First-principles data

## chalcopyrite CuBSe2 (I-42d)
MACE-MPA-0 (machine-learned potential) results
elastic modulus C44: 44.82 GPa
Poisson's ratio (Voigt–Reuss–Hill average): 0.320
aggregate compressional wave velocity VP: 5.010 km/s
transverse sound velocity vt of the polycrystalline aggregate: 2.578 km/s
Debye temperature from elastic constants: 330.3 K

## (001) ScIrAl₂ surface (Cmcm, No. 63), 10.5 Å slab
r2SCAN+SOC results
mean density of states in a window of roughly ±0.2 eV centred on EF: 0.485 states/eV per atom

## Sn₄Ge₃Si₅ (Pmm2, No. 25), neutral Ge_Sn center (site 2 of 4), 24-atom simulation cell
BEEF-vdW results
mean density of states in a window of roughly ±0.4 eV centred on EF: 0.082 states/eV per atom

## Zr₃Co₂RhCu₃Si₆ (F222, No. 22)
MACE-MPA-0 (machine-learned potential) results
formation energy per atom: -0.67 eV atom⁻¹